Computed values

orthorhombic In$_{6}$IrSr [Pmma], neutral V$_{Ir}$, 32-atom host supercell | DFT (r2SCAN) | density of states within about 0.4 eV of the Fermi level: 0.353 states/eV per atom
hexagonal Al$_{2}$Zr$_{6}$P (10$\bar{1}$0) surface [P$\bar{6}$2m], 19.5 Å slab | DFT (r2SCAN) | surface energy: 2.0 J/m2